HISS predicts that the point defect Sb(In) in zinc-blende indium phosphide (overall spin moment 1 μB when the defect charge is +1, 0 μB when it is 0) (remark: this method missed its lab check) has a (+1/0) thermodynamic transition level above the valence band edge of 1.40 eV and a (+1/0) thermodynamic transition level below the conduction band edge of 0.33 eV.
DFT-r2SCAN gives a Ta atom (bonded to 5 N at 2.06 to 2.38 Å; 2.1 Å from the defect's centre; in the electrode's outer plane) at an O vacancy (1.9 Å into the monoclinic HfO2(001) from the electrode's outer plane) in a stack of TaN(001)/m-HfO2(001)/TaN(001) stack (remark: one small model of the interface; the stack has a lower, rebuilt form; atoms move off their sites) a Bader partial charge q of tantalum (ground state) of 1.88 e.